Simulation summary

compound & case & method & remark & quadrupole coupling C_Q of ¹⁷O [MHz] \\
\hline
amorphous InGaZnO4 of low density (4.75 g/cm³) & O atom (bonded to 1 In and 2 Ga at 1.82 to 2.23 Å), defect-free, quenched sample 8 & r²SCAN with semicore states & such values missed their lab check; a learned potential made the glass & 5.13 \\